{"compound": "SbS2", "space_group": "C2/m, No. 12", "system": "antisite Sb on the S sublattice", "method": "r2SCAN+rVV10, against HSE06's band edges", "donor CTL below the CB minimum [eV]": 1.12, "EA − EV [eV]": 0.60, "deepest defect level measured from the nearest band edge [eV]": 0.60}
{"compound": "Y5Bi3", "space_group": "P63/mcm, No. 193", "method": "r2SCAN+rVV10", "density ρ [g/cm3]": 7.73, "energy relative to the most stable decomposition products [meV atom⁻¹]": -11, "cohesion energy [eV atom⁻¹]": 4.56, "density of states at the Fermi level [per eV per atom]": 0.61}
{"compound": "Mg3Cd8SnTe12", "space_group": "P1, No. 1", "method": "HSEsol", "volume [Å³ per atom]": 34}
{"compound": "anti-Th3P4-type Nd4Bi3", "method": "r2SCAN", "formation enthalpy [eV atom⁻¹]": -1.0}
{"compound": "Ni3In6Pb", "space_group": "Pmmn, No. 59", "method": "r2SCAN", "magnetization M [μB per atom]": 0.0}
{"compound": "Ti4GaN2", "space_group": "P63/mmc", "system": "(10-10) surface", "method": "r2SCAN", "WF [eV]": 4.0}
{"compound": "W7Mo", "space_group": "Im-3m, No. 229", "system": "O at an interstitial site", "method": "r2SCAN", "single-atom oxygen binding energy in the host [eV]": -0.61, "ΔV_rel(O_i) [Å^3]": 9.2, "ΔM_tot of the cell on adding one O atom [Bohr magnetons]": 0.00}
{"compound": "Sm2O2Te", "space_group": "I4/mmm", "method": "r2SCAN", "formation enthalpy [eV atom⁻¹]": -3.2}